When Mg substituting for Si at the coincidence interface of Si-terminated CoSi2(111) with Ta-terminated WC-type TaN(0001) (one solute atom per 0.86 nm², matched at 7:12 surface cells, rotated by 10.9°, TaN strained by -2.2% and -2.2%) is calculated with r²SCAN (remark: not checked against measurements; an idealized interface, with no sites tried inside the TaN; the conductor would break within itself first), the free-surface segregation energy from a substitutional site in bulk CoSi2 (negative if bound) (solute on the CoSi2 fracture surface) is -1.01 eV.